First-principles data

Formula; Space group; Theory; Result
Zr8C5O4; P21/m; r2SCAN; "calculated density 6.61 g/cc; energy relative to competing phases 60 meV/atom; E_coh per atom 7.49 eV atom⁻¹; electronic DOS g(E_F) 0.23 per eV per atom"
tetragonal Cs2AuTl2In4; I4/mmm, No. 139; r2SCAN+rVV10; "Wulff-shape surface energy Σγ_hkl A_hkl/ΣA_hkl 0.25 J m-2; fractional area of the dominant set of symmetry-equivalent faces on the Wulff polyhedron 55 %; equilibrium morphology flatness 2.28; degree of elongation of the equilibrium particle shape 1; 5 nm particle formation energy -0.153 eV atom⁻¹"
tetragonal LuUO4; I41/amd, No. 141; HSE06; magnetization M 0.17 Bohr magnetons per atom
monoclinic AgMgBeAlTe4; Pc, No. 7; r2SCAN+rVV10; volume 28.8 A^3/atom